{"formula": "ordered Sr0.25Ca0.75SbS2F", "sg": "P1", "case": "wavelength: 2090", "xc": "crystal optics for second-harmonic generation (r2SCAN+rVV10's bands, shifted to HSE06's gap)", "walk-off angle ρ for the best phase-matched direction at 2090 nm [°]": 12.6, "birefringence at 2090 nm": 0.806, "shortest phase-matching SHG output wavelength [nm]": 802}